DFT results

cesium rubidium silver fluoride CsRb$_2$AgF$_4$ [#44] / PBEsol0 (remark: doubtful: it includes the strain energy of another functional's geometry) / formation energy referenced to the Immm phases of Cs$_3$AgF$_4$ and Rb$_3$AgF$_4$ 12.52 meV per atom
cesium rubidium silver fluoride Cs$_2$RbAgF$_4$ [#71] / hybrid DFT (HSE06) (remark: doubtful: it includes the strain energy of another functional's geometry) / formation energy referenced to the Immm phases of Cs$_3$AgF$_4$ and Rb$_3$AgF$_4$ 18.61 meV per atom